Simulation summary

iridium monosilicide (IrSi) in Pnma, No. 62, bromine trapped by the iridium vacancy, bromine with 6 Si and 1 Ir in its coordination shell / r²SCAN / Br vibrational energy ħω (lowest of three modes, frozen host lattice) 22 meV / second-lowest of the three local vibrational mode energies of Br (host atoms fixed) 24 meV / vibrational quantum hν of Br in a rigid host (stiffest of three modes) 27 meV